First-principles data

r2SCAN meta-GGA run on ordered Hf0.75Ti0.25N [R-3m, rhombohedral], dilute P solute finished: solution energy of P relative to its pure element = 0.43 eV, solution energy of P at the solubility limit = 2.38 eV, P solute misfit volume ΔV = 12.1 Å³
r2SCAN meta-GGA run on MnP-type palladium monosilicide [Pnma, orthorhombic], dilute P solute finished: solution energy of P relative to its pure element = 0.55 eV, solution energy of P at the solubility limit = 0.92 eV, P solute misfit volume ΔV = 0.1 Å³
r2SCAN meta-GGA run on Nb2B3 [Cmcm], dilute P solute finished: solution energy of P relative to its pure element = 0.98 eV, solution energy of P at the solubility limit = 1.93 eV, P solute misfit volume ΔV = 6.1 Å³
r2SCAN meta-GGA run on yttrium disilicide (YSi2) [P6/mmm, hexagonal], dilute P solute finished: solution energy of P relative to its pure element = -0.35 eV, solution energy of P at the solubility limit = 1.46 eV, P solute misfit volume ΔV = 4.4 Å³
r2SCAN meta-GGA run on ordered Ta2.5Nb0.5C2 [C2/m, monoclinic], dilute P solute finished: solution energy of P relative to its pure element = 1.14 eV, solution energy of P at the solubility limit = 2.79 eV, P solute misfit volume ΔV = 9.5 Å³
r2SCAN meta-GGA run on HfTa5Mo6 [Immm], dilute P solute finished: solution energy of P relative to its pure element = -1.05 eV, solution energy of P at the solubility limit = 2.49 eV, P solute misfit volume ΔV = -2.4 Å³
r2SCAN meta-GGA run on Zr4CN3 [R-3m, rhombohedral], dilute P solute finished: solution energy of P relative to its pure element = -0.60 eV, solution energy of P at the solubility limit = 2.10 eV, P solute misfit volume ΔV = 10.1 Å³
r2SCAN meta-GGA run on Nb2GaC MAX phase [P63/mmc], dilute P solute finished: solution energy of P relative to its pure element = -0.71 eV, solution energy of P at the solubility limit = 1.04 eV, P solute misfit volume ΔV = -3.3 Å³